DFT results

| Compound | Symmetry | System | Theory | Result |
|---|---|---|---|---|
| Zn8Ti7GeN16 | P1 | - | r2SCANh | calculated VBM–CBM gap 3.5 eV |
| Ge2Te2S | #43 | - | r2SCAN+rVV10 | atomic volume 32 Å^3/atom |
| SrP | #189 | neutral Sr vacancy (VSr), Sr-rich conditions | r²SCAN | defect formation energy 4.3 eV |
| ScBiSe3 | #62 | (001)-oriented surface | HSE06, as a correction to r2SCAN+rVV10 | IP (HSE06, most stable facet) 5.95 eV; HSE06 electron affinity 4.26 eV |
| double perovskite ScSr2SbO6 | #14 | - | derived from HSE06, and from the study of self-trapping (r2SCAN, with the carrier's self-interaction removed), with any spin-orbit correction | calculated band gap (including any spin-orbit correction) minus the self-trapped electron level depth 3.61 eV |
| MnFeSi | P3m1 | - | r²SCAN | atomic volume 11 Å^3/atom |
| Mg16Sn15SiO48 | R3 | - | r2SCANh | atomic volume 11 Å^3/atom |
| Mo2Ta | #139 | - | r2SCAN+rVV10 | shear modulus 119 GPa; Young's modulus E 309 GPa |
| Sc4In2O9 | P-3c1 | - | r²SCAN | depth of the in-gap state of the self-trapped hole 1.37 eV; hole self-trapping energy 0.406 eV |
| Ru15ZrY16O48 | #2 | - | r²SCAN | shear modulus 70 GPa; Young's modulus E 187 GPa |
| Mo5C2 | #15 | dilute limit of Pd doping | r²SCAN | palladium heat of solution 0.68 eV; enthalpy of solution of Pd at saturation 0.79 eV; misfit volume of Pd 0.0 Å^3 |
| Sn4Rb3 | #71 | - | r²SCAN | theoretical density 4.04 g/cm³; E_compound − E_competing phases 57 meV per atom; cohesive energy 2.46 eV per atom; DOS(EF) 0.41 per eV per atom |